Calculated properties

| Compound | Symmetry | Functional | Plasma frequency [eV] | Rms Fermi velocity [×10⁵ m/s] | Resistivity times mean free path [×10⁻¹⁶ Ω m²] | Lowest plasma frequency [eV] | Highest plasma frequency [eV] | Resistivity times mean free path along best axis [×10⁻¹⁶ Ω m²] |
|---|---|---|---|---|---|---|---|---|
| CaCoP | P4/nmm | r2SCAN+rVV10 | 2.83 | 3.50 | 22.3 | 2.34 | 3.04 | 18.7 |
| Fe₂Sc₃Si₄ | C2/m | r²SCAN | 1.60 | 1.95 | 41.1 | 1.27 | 1.92 | 31.0 |